Simulation summary

PO adsorbed on Ru(10-15); rev-vdW-DF2 (remark: this method missed its lab check); formation energy relative to H2O(g), PH3(g) and H2(g): -2.79 eV
atomic Rh adsorbed on Rh(111) precovered with 11.9 O per nm², 1.01 nm² cell; RPBE//rev-vdW-DF2 (remark: the same calculation in rev-vdW-DF2 missed its lab check on clean surfaces); formation energy with respect to Rh(s): 1.08 eV; change in adsorption energy relative to the clean surface (positive = weaker binding): -0.28 eV
interstitial Cl in amorphous InGaZnO4 of low density (5.24 g/cm³), at a site where it rests at charge -1 as a chloride ion, with Cl bonded to Zn at 2.31 Å, Zn at 2.36 Å, Fermi level at the conduction band minimum, against ½Cl2; HISS (remark: a learned potential made the glass; not checked against measurements; one site in one model); formation energy of the defect in the -1 charge state: -2.01 eV
SiI3 adsorbed on the Mo(321) surface; r2SCAN+rVV10//rev-vdW-DF2 (remark: the same calculation in rev-vdW-DF2 missed its lab check; some starts fell apart, so it may be short-lived); formation energy relative to HI(g), SiH4(g) and H2(g): -5.09 eV